{"compound": "monolayer boron phosphide on a polar monolayer of α-In2Se3-type Ga2S3", "system": "2×2 on √3×√3 cells, rotated by 30°, the polar layer strained to fit, as the polar layer's dipole switches from away from boron phosphide to toward it", "method": "rev-vdW-DF2 with spin-orbit coupling", "remark": "not checked against measurements; rough, as the gap is nearly or fully closed", "change in the mean electrostatic potential at boron phosphide's atoms relative to the polar layer's [V]": 1.079}